DFT results

At the HSE06 hybrid DFT level, Ge2TaNbS4 in P-6m2 shows a calculated band gap of 0.0 eV.
According to r2SCAN meta-GGA, the 193Ir Mössbauer spectrum of Sr2Ir3PdSb4 in P-4m2 has a site-averaged isomer shift δIS (rel. to Ir metal) of -0.24 mm/s.